DFT results

When a nickel-on-copper substitution (Ni<sub>Cu</sub>) (site 2 of 2) in Cu<sub>3</sub>Zn (space group I4/mmm, no. 139) (1/24 substitution) is calculated with GGA-PBEsol, the density of states within about 0.4 eV of the Fermi level is 0.299 states/eV per atom.
We ran MVS on TaNbC (space group P3m1) and found that its density of states within about 0.4 eV of the Fermi level is 0.270 states/eV per atom.
When the neutral antimony self-interstitial (Sb<sub>i</sub>) in CaCu<sub>6</sub>Sb<sub>4</sub> (space group P3, no. 143) (supercell of 33 atoms) is calculated with HSE, the density of states within about 0.4 eV of the Fermi level is 0.302 states/eV per atom.
When a fluorine-on-nitrogen substitution (F<sub>N</sub>) in WC-type NW (5.56% F-doped) is calculated with HSE, the density of states within about 0.4 eV of the Fermi level is 0.321 states/eV per atom.
We ran GGA-PBEsol on C substituting for Si in Ti5Si3 (space group P63/mcm) (1 in 12) and found that its density of states within about 0.4 eV of the Fermi level is 0.704 states/eV per atom.
We ran GGA-PBEsol on Ni<sub>9</sub>Si<sub>2</sub>Ta (space group P4/mmm, no. 123) and found that its density of states within about 0.4 eV of the Fermi level is 0.462 states/eV per atom.
When an aluminum-on-zinc substitution (Al<sub>Zn</sub>) in BaSnZn (space group P6<sub>3</sub>/mmc, no. 194) (1/8 substitution) is calculated with GGA-PBEsol, the density of states within about 0.4 eV of the Fermi level is 0.434 states/eV per atom.
When a neutral silver antisite on the scandium site (Ag<sub>Sc</sub>) in Ag<sub>4</sub>HfSc (space group P4/mmm, no. 123) (supercell of 24 atoms) is calculated with GGA-PBEsol, the density of states within about 0.4 eV of the Fermi level is 0.496 states/eV per atom.
We ran r²SCAN on Zr substituting for La (15-fold site) in La3AlO (space group Cmcm) (1 in 18) and found that its density of states within about 0.4 eV of the Fermi level is 0.779 states/eV per atom.
We ran DFT-LDA on a magnesium-on-platinum substitution (Mg<sub>Pt</sub>) in 1T-PtSe<sub>2</sub> (space group P-3m1, no. 164) (16.7% Mg-doped) and found that its density of states within about 0.4 eV of the Fermi level is 0.284 states/eV per atom.
We ran r2SCAN+rVV10 on F<sub>6</sub>PdRu (space group R-3, no. 148) (remark: doubtful: the run may have ended in a false, metastable or unconverged electronic or spin state) and found that its density of states within about 0.4 eV of the Fermi level is 0.365 states/eV per atom.
We ran rSCAN on CN<sub>2</sub>VW<sub>2</sub> (space group P3m1, no. 156) and found that its density of states within about 0.4 eV of the Fermi level is 0.330 states/eV per atom.